Computed values

[PET-OMAD-S (machine-learned potential)] ScGaN₂ [#10], +1.2% biaxial strain in the (100) plane: elastic strain energy = 3.876 meV/atom, direction-averaged in-plane stress σip (positive for tension) = 4.905 GPa
[DFT-PBEsol] WPt2Ni [Pmmm]: resistivity ρ at 300 K = 9.1 micro-ohm cm